According to PBE+D3(BJ), monoclinic Bi₄Sb₄Se₅STe₆ (space group Pm) has an enthalpy of mixing ΔH_mix from the R3m end members Bi₂Sb₂S₃Te₃ and Bi₂Sb₂Se₃Te₃ of 3.101 meV per atom.